BH3(ad) on an Ir(211) slab preloaded with 1.6 acac ligands per nm² (1.82 nm² cell, acac: acetylacetonate) was studied in rev-vdW-DF2 (remark: a bond is so stretched that an adsorbate may be little more than its pieces; an adsorbed state may be short-lived; the layer has a lower arrangement that the search missed; the search may have missed a lower arrangement of the layer), where its total net Bader charge summed over the adsorbate atoms equals -0.09 e, its work-function difference between the surface with and without the adsorbate equals 0.03 eV and its highest harmonic wavenumber of the adsorbate equals 2413 cm⁻¹.